formula	symmetry	case	method	result
NiCu2	Fm-3m	-	DFT (LDA)	density 8.208 g/cm³; avg. NN distance rNN 2.303 Å; unit-cell edge length a 5.317 Å; mean bond length between the Cu site and its 4 nearest neighbours 2.303 Å
Ge11Si3	Cm	-	PET-OMAD-S (machine-learned potential)	volume per atom 22 Å3/atom
W2TaNb	Cmm2	-	PET-OMat-S (machine-learned potential)	volume per atom 17 Å3/atom
Mo3S4Te2	-	2D form, -1.6% uniaxial strain along a shortest lattice vector	DFT-PBE	computed band-gap energy 1.4 eV